DFT results

| crystal | space group | method | intensity reflection coefficient at 450 nm [%] | intensity reflection coefficient at 550 nm [%] | intensity reflection coefficient at 633 nm [%] | intensity reflection coefficient at 650 nm [%] |
|---|---|---|---|---|---|---|
| BaCaMg2Pd | P4/mmm | r²SCAN | 44 | 48 | 50 | 50 |